Simulation summary

Q: What does ωB97X-D3(BJ) give for the transition state of the gas-phase reaction Ru(EtCp)(dmpd) + Si(OH)(NH2)3 → Ru(OSi(NH2)3)(dmpd) + EtCpH (singlet path; second reactant: a molecular model of a silanol on nitride; surface modeled: silicon nitride; EtCpH: 1-ethylcyclopentadiene, dmpd: 2,4-dimethylpentadienyl) (remark: another of the model's groups binds in the highest saddle, which may lie too low)?
A: The H···C separation in the nascent bond is 1.40 Å and the H–C Mayer bond order (forming bond) is 0.49.